Computed values

We ran PBEsol on a neutral Ni vacancy in Pd2NiZn (P4/mmm) (32-atom cell, from the pure elements) and found that its defect formation energy is 0.77 eV.

When a neutral Au-on-Sb antisite in Pd2AuSnSb (P3m1) (30-atom cell, from the pure elements) is calculated with HSE06 (remark: doubtful: it includes the strain energy of another functional's geometry), the defect formation energy is 0.29 eV.